Calculated properties

- trigonal Sb$_{3}$Te$_{2}$S (P-3m1): DFT-HSE06 calculated band gap 0.00 eV
- cubic double perovskite PMW: DFT-r2SCAN magnetic moment 0.00 μB per atom